Calculations on dichlorobis(cyclopentadienyl)hafnium adsorbed on a full inhibitor layer of bis(dimethylamino)dimethylsilane (bound by SiMe2(NMe2)2 + H* → SiC4H12N* + C2H7N; 2.1 per nm²) on amorphous SiO2 surface with an OH density of 4.1 nm⁻² (1.45 nm² periodic slab model) with ωB97M-V//r2SCAN+rVV10 (remark: not checked against measurements; one patch of a glass that a learned potential made; the slab has a lower form) yield a molecular ΔE_ads (negative for binding) of -0.99 eV.